Co3SnTa2 (space group P6_3/mmc), (10-10) facet, 8.6 Å thin film / HSE (remark: doubtful: it includes the strain energy of another functional's geometry) / surface energy: 2.8 J/m2
Bi2GeTe4 (space group R-3m), Ge-site Rh (Rh_Ge), on 1 of 4 sublattice sites / vdW-DF3-opt1 (remark: doubtful: it includes the strain energy of another functional's geometry) / substitution energy: 0.5 eV
ordered Zr0.5Ti1.5Ni2InSb (space group C2) / HSE / reciprocal of the direction-averaged inverse hole effective mass: 0.740 m_0 / mixing energy relative to Ti2Ni2InSb and Zr2Ni2InSb in the I-42d structure: 13.74 meV per atom
CuLaPdSb2 (space group Cmme), Sb-site In (In_Sb) (4-fold site), on 1 of 12 sublattice sites / PET-OMAD-S (machine-learned potential) / substitution energy: 0.0 eV
PbSe (space group P6_3/mmc), (11-20) facet, 8.4 Å thin film / HSE / electron affinity: 3.6 eV [expt.: PbSe (Fm-3m): electron affinity 4.2 eV]
C3N (space group Cmmm) / r2SCAN0 (remark: doubtful: the k-mesh, or the interpolation on it, may be too coarse) / calculated largest gap near EF: 0.507 eV / calculated E_gap (HOMO-LUMO): 0.507 eV
Co2Fe3Mn6Ni (space group Cm) / r²SCAN / atomic volume: 10 Å³ per atom
Mo3NiRu2 (space group P-6m2), (11-20) facet, 4.1 Å thin film / GGA-PBEsol (remark: doubtful) / density of states within about 0.2 eV of the Fermi energy: 1.230 states/eV per atom
HgSe3Te3Zn5 (space group P3m1), Se-site S (S_Se) (site 2 of 3), on 1 of 12 sublattice sites / r²SCAN / substitution energy: -0.1 eV
BiRuSc2 (space group P4/mmm) / r²SCAN (remark: doubtful) / density of states within about 0.2 eV of the Fermi energy: 0.254 states/eV per atom / avg. Fermi velocity vF: 7.405 10⁵ m/s
Mg2Pb2S5Sn (space group R-3m), (11-20) facet, 3.9 Å thin film / GGA-PBEsol / average nearest-neighbor distance: 2.526 angstrom / film thickness (nucleus to nucleus): 2.071 angstrom / shortest nearest-neighbor distance: 2.453 angstrom
Hf2ZrNi (space group P4/mmm), Pd substituting for Ni, 1 in 8 / PET-OMat-S (machine-learned potential) / substitution energy: -0.5 eV